{"formula": "La2Al2Se3S", "sg": "Pm", "xc": "vdW-DF-C09", "remark": "doubtful: it includes the strain energy of another functional's geometry", "enthalpy of mixing ΔH_mix from the P21/m end members LaAlSe2 and LaAlS2 [meV/atom]": 12.26}